DFT results

The (01-12) surface of Sr14Al8Ge3 (R-3) (ending in Al over Sr, from the bulk band edges) was studied in HSE06, where its CBM depth below vacuum equals 2.44 eV. Within r²SCAN, a (1 0 0) slab of InP4N7 (Pmn2_1) (top layer P, then N, from the bulk band edges) is found to have a CBM depth below vacuum of 3.29 eV. Within HSE06, a (10-10) slab of 4H-ZnS (top layer half a plane of Zn2S2, then ZnS, from the bulk band edges) is found to have a CBM depth below vacuum of 3.47 eV. In experiments on ZnS (phase not stated), the electron affinity is 3.9 eV (300 K). The (111) surface of C (Fd-3m) (ending in C over C, from the bulk band edges) was studied in r²SCAN, where its CBM depth below vacuum equals 2.77 eV. When the (111) surface of C (Fd-3m) is measured, the electron affinity is 0.38 eV (diamond, (111) face). A (1 0 0) slab of α-Na2UO4 (top layer O, then O and Na, from the bulk band edges) was studied in HSE06, where its CBM depth below vacuum equals 3.24 eV. Within r²SCAN, a (0 0 1) slab of Ag2CuPS4 (I-4) (top layer Ag (out of AgCu), then 2 S, from the bulk band edges) is found to have a CBM depth below vacuum of 3.53 eV. A (1 1 1) slab of Rb2B12H12 (Fm-3) (top layer 3 H, then Rb, from the bulk band edges) was studied in HSE06, where its CBM depth below vacuum equals 0.80 eV. Within HSE06, a (0 1 4) slab of PtSi3P2 (P1) (top layer PtSi3P2, then PtSi3P2, from the bulk band edges) is found to have a CBM depth below vacuum of 4.47 eV. A (1 0 0) slab of LaCuOSe (P4/nmm) (top layer LaCuOSe, then LaCuOSe, from the bulk band edges) was studied in HSE06, where its CBM depth below vacuum equals 1.49 eV. Within HSE06, a (2 0 -1) slab of CsAg3Se2 (C2/m) (top layer Ag, then AgSe, from the bulk band edges) is found to have a CBM depth below vacuum of 3.64 eV. Within r2SCAN+rVV10, a (0001) slab of CaZn2Sb2 (P-3m1) (top layer Zn, then Sb, from the bulk band edges) is found to have a CBM depth below vacuum of 4.22 eV. Within HSE06, a (2 0 -1) slab of SrSn(PO4)2 (C2/c) (top layer half a plane of Sr, then O, from the bulk band edges) is found to have a CBM depth below vacuum of 2.31 eV. A (1 0 0) slab of La4Cu3MoO12 (P2_1/m) (top layer 4 O, then 2 Cu, from the bulk band edges) was studied in r²SCAN, where its CBM depth below vacuum equals 4.55 eV. Within HSE06, a (0001) slab of GeAsTe3 (P-31m) (top layer 3 Te, then Ge, from the bulk band edges) is found to have a CBM depth below vacuum of 4.26 eV. A (0 1 0) slab of Ba3Ge2B6O16 (P-1) (top layer Ba, then O, from the bulk band edges) was studied in r²SCAN, where its CBM depth below vacuum equals 0.13 eV. The (20-1) surface of Cu2Al2TeSe3 (C2) (ending in Se over Al, from the bulk band edges) was studied in HSE06, where its CBM depth below vacuum equals 3.80 eV. Within r²SCAN, a (0 0 1) slab of La15GdO24 (C2) (top layer LaO3, then 2 La, from the bulk band edges) is found to have a CBM depth below vacuum of 0.53 eV. A (3 1 1) slab of Ba2BiScO6 (Fm-3m) (top layer half a plane of Bi, then BaO3, from the bulk band edges) was studied in HSE06, where its CBM depth below vacuum equals 2.48 eV. Within HSE06, the (101) surface of GaAl2N3 (Cm) (ending in Al3N3 over Ga2AlN3, from the bulk band edges) is found to have a CBM depth below vacuum of 1.89 eV. A (10-10) slab of K3P (P6_3/mmc) (top layer half a plane of K, then K2P, from the bulk band edges) was studied in HSE06, where its CBM depth below vacuum equals 1.32 eV. A (0 1 -1) slab of Cu2InAlSe3S (P1) (top layer Cu, then S, from the bulk band edges) was studied in HSE06, where its CBM depth below vacuum equals 4.20 eV. A (21-31) slab of Sr6Rh5O15 (R32) (top layer Sr, then SrO, half a plane of O, O, Rh, O (out of SrO), O, RhO (out of RhO2) and SrO, from the bulk band edges) was studied in r²SCAN, where its CBM depth below vacuum equals 2.71 eV. A (10-11) slab of willemite (Zn2SiO4) (top layer O (out of ZnO), then Zn, Zn, O, Si, 2 O (out of 3 O) and 3 O, from the bulk band edges) was studied in HSE06, where its CBM depth below vacuum equals 3.80 eV. The (001) surface of SrBr2 (Pnma) (ending in half a plane of Br over Sr, half a plane of Br and 2 Br, from the bulk band edges) was studied in HSE06, where its CBM depth below vacuum equals 2.92 eV.